[r2SCAN+U] In₃Ni₄O₁₄Y (R3̄m): mass per unit volume = 6.59 g/cc, energy relative to competing phases = 56 meV/atom